GGA-PBEsol predicts that Ti3Hf5C8 (C2/m, no. 12) (remark: doubtful: the cell and its end members may not have kept one structure) has a TiC–HfC mixing energy (P63/mmc endmembers as reference) of 40.49 meV/atom.